{"compound": "substitutional carbon (C_O) with additional hydrogen near the a-Al₂O₃/a-InGa₃Zn₂O₈ heterointerface", "system": "5.9 Å into the a-InGa₃Zn₂O₈ from interface 1", "method": "DFT-HSE06", "remark": "one site in one model; one charge is only metastable; the glass itself may hold the carrier; the passivant doesn't stay bonded at the defect; includes a wider rearrangement of the stack; an unsure charge correction; this method missed its lab check", "defect level (+5/+1) above E_V of a-InGa₃Zn₂O₈ [eV]": 3.15}
{"compound": "interstitial O near the a-HfO₂/a-InGa₃Zn₂O₈ interface", "system": "interface 2, depth 3.4 Å into a-HfO₂, CN(Hf) = 2 and CN(O) = 1 for charge +2, CN(Hf) = 3 for charge -2", "method": "DFT-HSE06", "remark": "one site in one model; a metastable level; includes a wider rearrangement of the stack; not converged with the cell's size; this method missed its lab check", "defect level (+1/0) above E_V of a-InGa₃Zn₂O₈ [eV]": 1.54, "(+1/0) charge transition level below the CBM of amorphous InGa₃Zn₂O₈ [eV]": 1.32, "defect level (+1/0) above E_V of a-HfO₂ [eV]": 1.45, "(+1/0) charge transition level below the CBM of amorphous HfO₂ [eV]": 4.10}